Calculated properties

Formula	Case	Method	Remark	Result
2nd TS for Si-Ge cleavage with HF2⁻(aq) as the etching species and the Si(GeH3)(OH)F-GeH3 cluster standing in for SiGe	3 further explicit waters, etchant at 1 mol/L, associative path; at this point: Si-Ge breaks	ωB97M-V/SMD//B3LYP-D4	the vibrations don't confirm a saddle	Si-Ge Wiberg bond order (bond to the leaving group) 0.15; intrinsic atomic orbital partial charge on the central silicon atom 1.60 e; leaving-germanium IAO charge -0.36 e
intermediate in the aqueous oxidation of the Si-Ge bond of Si(GeH3)(OH)F-GeH3 (a cluster model of SiGe) by peracetic acid	3 further explicit waters, etchant at 1 mol/L, multistep oxidation; at this point: adduct	ωB97M-V/SMD//B3LYP-D4	-	Si-Ge Wiberg bond order (bond to the leaving group) 0.86; intrinsic atomic orbital partial charge on the central silicon atom 1.22 e; leaving-germanium IAO charge 0.14 e
third transition state in the aqueous oxidation of the Si-Ge bond of SiH(OH)2-GeH3 (a cluster model of SiGe) by H2O2 with HCl	3 further explicit waters, etchant at 1 mol/L, its parts already together, multistep oxidation; at this point: Ge-O forms, Si-Ge breaks, O-O breaks and H transfer	ωB97M-V/SMD//B3LYP-D4	-	Si-Ge Wiberg bond order (bond to the leaving group) 0.68; intrinsic atomic orbital partial charge on the central silicon atom 1.36 e; leaving-germanium IAO charge 0.12 e
second intermediate in the aqueous oxidation of the Si-Ge bond of SiF3-Ge(SiH3)3 (a cluster model of SiGe) by peracetic acid	3 further explicit waters, etchant at 1 mol/L, multistep oxidation; at this point: adduct	ωB97M-V/SMD//B3LYP-D4	-	Si-Ge Wiberg bond order (bond to the leaving group) 0.76; intrinsic atomic orbital partial charge on the central silicon atom 1.67 e; leaving-germanium IAO charge -0.38 e
first TS of HF2⁻ cleaving the Si–Ge bond of Si(GeH3)3–GeH3, a SiGe cluster, with NH4⁺ present, in aqueous solution	3 further explicit waters, etchant at 1 mol/L, its parts already together, direct path with no adduct; at this point: Si-F forms, Si-Ge breaks and H transfer	ωB97M-V/SMD//B3LYP-D4	-	Si-Ge Wiberg bond order (bond to the leaving group) 0.06; intrinsic atomic orbital partial charge on the central silicon atom 0.60 e; leaving-germanium IAO charge -0.39 e; Wiberg bond index (WBI) for the incipient Si–F bond 0.54
first intermediate on the reaction path for Si–Ge cleavage by OH⁻(aq) in SiGe modeled as the Si(GeH3)(OH)2-GeH3 cluster	6 further explicit waters, etchant at 1 mol/L, associative path; at this point: adduct	ωB97M-V/SMD//B3LYP-D4	-	Si-Ge Wiberg bond order (bond to the leaving group) 0.83; intrinsic atomic orbital partial charge on the central silicon atom 1.30 e; leaving-germanium IAO charge 0.09 e
intermediate of Si-Ge bond oxidation by H2O2 in water, computed on the Si(GeH3)(OH)2-GeH3 cluster model of SiGe	6 further explicit waters, etchant at 1 mol/L, multistep oxidation; at this point: adduct	ωB97M-V/SMD//B3LYP-D4	-	Si-Ge Wiberg bond order (bond to the leaving group) 0.82; intrinsic atomic orbital partial charge on the central silicon atom 1.25 e; leaving-germanium IAO charge 0.10 e
the first intermediate in the aqueous oxidation of the Si-Ge bond of SiH2(OH)-GeH3 (a cluster model of SiGe) by H2O2 with F⁻	3 further explicit waters, etchant at 1 mol/L, its parts already together, multistep oxidation; at this point: adduct	ωB97M-V/SMD//B3LYP-D4	-	Si-Ge Wiberg bond order (bond to the leaving group) 0.90; intrinsic atomic orbital partial charge on the central silicon atom 0.92 e; leaving-germanium IAO charge 0.14 e
initial TS of Si–Ge bond oxidation in Si(OH)3–Ge(GeH3)3 (SiGe cluster model) by HO2⁻ in aqueous solution	3 further explicit waters, etchant at 1 mol/L, multistep oxidation; at this point: Si-O forms	ωB97M-V/SMD//B3LYP-D4	-	Si-Ge Wiberg bond order (bond to the leaving group) 0.81; intrinsic atomic orbital partial charge on the central silicon atom 1.59 e; leaving-germanium IAO charge -0.22 e; Wiberg bond index (WBI) for the incipient Si–O bond 0.24
initial TS of Si–Ge bond oxidation in SiH2(GeH3)–GeH3 (SiGe cluster model) by HO2⁻ in aqueous solution	1 further explicit water, etchant at 1 mol/L, multistep oxidation; at this point: Si-O forms	ωB97M-V/SMD//B3LYP-D4	-	Si-Ge Wiberg bond order (bond to the leaving group) 0.98; intrinsic atomic orbital partial charge on the central silicon atom 0.34 e; leaving-germanium IAO charge 0.22 e; Wiberg bond index (WBI) for the incipient Si–O bond 0.10